a-Si3N4 surface bearing 4.3 NH2 groups and 4.3 NH groups per nm², reaction N-[C4H8O]* + HfCp(NMe2)3 → N-Hf(C5H5)(NMe2)2* + [C4H8O]NMe2* (HfCp(NMe2)3 = (cyclopentadienyl)tris(dimethylamido)hafnium) at a full inhibitor layer of butanal (bound by butanal → C4H8O*; 0.9 per nm²), 1.16 nm² cell, gas at 10 Pa / transition-state theory on ωB97M-V//r2SCAN+rVV10 (remark: not checked against measurements; a structure isn't fully relaxed; from a constrained structure, not a true saddle; its edge-sharing tetrahedra may be unusually reactive; one patch of a glass that a learned potential made; the slab has a lower form; with estimated vibrations) / log10 of the rate constant from the adsorbed state in s⁻¹ at 250 °C -45.3
gas-phase reaction Si(NCO)4 + HF → SiF(NCO)3 + HNCO / transition-state theory on ωB97M(2)//PBE0-D3(BJ) (remark: not checked against measurements; the barrier from the reactants' complex may be much higher) / log10 of the pseudo-first-order rate constant in s⁻¹ at 100 Pa of co-reactant and 200 °C -8.5 / log10 of the pseudo-first-order rate constant in s⁻¹ at 100 Pa of co-reactant and 300 °C -6.6 / log10 of the pseudo-first-order rate constant in s⁻¹ at 100 Pa of co-reactant and 400 °C -5.3
decomposition of adsorbed SiOC(CH3)(CHC(CH3)(O)) to adsorbed acetylacetonate and adsorbed atomic silicon on the (0001) surface of ruthenium, acac: acetylacetonate / RPBE//rev-vdW-DF2 / activation barrier relative to the adsorbed reactant 0.51 eV
Li3 Pb1 (Fm-3m, cubic), r2SCAN structure / HSE06 + Boltzmann transport with a constant mean free path (remark: the same calculation in r2SCAN missed its lab check) / 295 K Hall concentration (unsigned, from the mean Hall coefficient) 2.53 ×10²² cm⁻³ / Hall mobility per nm of mean free path at 295 K 1.93 cm2/V·s
the gas-phase dissociation Ru(CO)(NH3)⁺ → Ru(CO) + NH3⁺ / ωB97M-V//ωB97X-D3(BJ) (remark: not checked against measurements; a ground state's spin is unsure) / ΔE_diss(0 K) 4.81 eV
Si, interstitial Ge atom, net spin 0 μB at charge +2 and 1 μB at charge +1 / r2SCAN + one-dimensional multiphonon theory with HSE06 coupling (remark: one charge is never the lowest (negative U); from an extrapolated curve; near or past the s-wave limit, so it only shows fast capture; such values missed their lab check badly, and real capture can be far faster) / σn(T = 300 K) for direct multiphonon capture of an electron at a defect of charge +2 4.7e-13 cm²
monoclinic Ga2O3, oxygen divacancy, on the O site with 3 Ga neighbours at a mean 1.91 Å and the O site with 3 Ga neighbours at a mean 1.87 Å, net spin 1 μB at charge +3 and 0 μB at charge +2, in a metastable form at charge +3 / DD-r2SCAN (remark: one charge is never the lowest (negative U); the pair isn't bound at some charges) / mass-weighted lattice relaxation ΔQ between the +3 and +2 charge states 4.81 amu^½ Å / largest single-atom relaxation between charge states +3 and +2 0.36 Å
Al(CH3)3I* + ScI2* → Al(CH3)2I* + Sc(CH3)I2* on Al3Sc(111) (Al/Sc termination) / r2SCAN+rVV10//rev-vdW-DF2 (remark: the same calculation in rev-vdW-DF2 missed its lab check; an adsorbate has partly split; the saddle is only one stage's, and another may be higher; DFT didn't follow the whole path) / activation barrier with respect to the separately adsorbed reactants 0.31 eV